crystal  symmetry  theory  result
Mn2Os(CN)6  P-31m  DFT-r2SCAN  ab-plane effective electron mass 1.2 m_e; electron mass parallel to the c-axis 0.73 m_e
Y2NiPt3Si4  P-4m2  DFT-r2SCAN  compression modulus 162 GPa
orthorhombic Ba(AsF6)(BF4)  Pnma, #62  r²SCAN shifted to the HSE06 gap  lowest photon energy with direct absorption coefficient α_dir ≥ 1 μm⁻¹ 8.91 eV; computed absorption onset relative to the band gap 0.76 eV; lowest photon energy with direct absorption coefficient α_dir ≥ 10 μm⁻¹ 9.30 eV; linear absorption coefficient (direct transitions, 589 nm) 0.00 per μm; ideal solar cell efficiency for a 0.5 μm thick absorber with direct absorption only 0.0 %
tetragonal CrNi4  I4/m, #87  DFT-r2SCAN  Cr 3d orbital occupancy per atom 5.1; occupied Cr 3d band centre relative to E_F -2.35 eV; Ni 3d orbital occupancy per atom 8.8; occupied Ni 3d band centre relative to E_F -2.03 eV
tetragonal SrMg11  I41/amd, #141  DFT-r2SCAN  volume-normalized absorption cross section of a small nanosphere in water (400–700 nm) 8.3 μm²/μm³; volume-normalized absorption cross section of a small nanosphere in water (700–1350 nm) 1.9 μm²/μm³
tetragonal CaMgF4  P4/nbm, #125  DFT-r2SCAN  EFG V_zz (Ca) 0.74 ×10²¹ V/m²; EFG asymmetry (Ca) 0.00; Ca NQCC (absolute value) 0.728 MHz; position of the highest-frequency peak in the calcium NQR spectrum 0.156 MHz; EFG V_zz (Mg) -1.33 ×10²¹ V/m²; EFG asymmetry (Mg) 0.00
tetragonal MgCdGe2P4  I-4, #82  DFT-r2SCAN  compression modulus 73 GPa
tetragonal Sr2Pt4As3  I-4m2, #119  DFT-r2SCAN  volume-normalized absorption cross section of a small nanosphere in water (400–700 nm) 18 μm²/μm³; volume-normalized absorption cross section of a small nanosphere in water (700–1350 nm) 7.2 μm²/μm³
orthorhombic Ca3AgGa  Cmcm, #63  DFT-r2SCAN  average net Bader charge per Ca atom 1.23 e; average net Bader charge per Ag atom -1.79 e; average net Bader charge per Ga atom -1.90 e
orthorhombic Ba3In2WO9  Immm, #71  DFT-r2SCAN  average net Bader charge per Ba atom 1.60 e; average net Bader charge per In atom 1.97 e; average net Bader charge per W atom 3.12 e; average net Bader charge per O atom -1.32 e
AgCuF3  C2/m  DFT-r2SCAN  formation energy -1.56 eV atom⁻¹
monoclinic K4CePu3O12  C2/m, #12  r²SCAN+U  net magnetization 0.00 μB per atom
tetragonal Rh4In3Al  P4/mmm, #123  DFT-r2SCAN  Rh 4d orbital occupancy per atom 8.5; occupied Rh 4d band centre relative to E_F -2.60 eV; In 5s orbital occupancy per atom 0.9; occupied In 5s band centre relative to E_F -7.03 eV; In 5p orbital occupancy per atom 2.0; occupied In 5p band centre relative to E_F -4.24 eV
rhombohedral Ni2ScAsO6  R3, #146  r²SCAN+U  As NQCC (absolute value) 6.78 MHz; position of the highest-frequency peak in the arsenic NQR spectrum 3.39 MHz
monoclinic NaZr2VF11  C2/m, #12  r²SCAN+U shifted to the HSE06 gap  lowest photon energy with direct absorption coefficient α_dir ≥ 1 μm⁻¹ 3.17 eV; computed absorption onset relative to the band gap 0.01 eV; lowest photon energy with direct absorption coefficient α_dir ≥ 10 μm⁻¹ 3.57 eV; linear absorption coefficient (direct transitions, 589 nm) 0.00 per μm; ideal solar cell efficiency for a 0.5 μm thick absorber with direct absorption only 2.6 %
cubic AgMgCr4Se8  F-43m, #216  DFT-r2SCAN  Ag 4d orbital occupancy per atom 9.7; occupied Ag 4d band centre relative to E_F -3.65 eV; Cr 3d orbital occupancy per atom 4.7; occupied Cr 3d band centre relative to E_F -1.97 eV; Se 4p orbital occupancy per atom 4.7; occupied Se 4p band centre relative to E_F -2.70 eV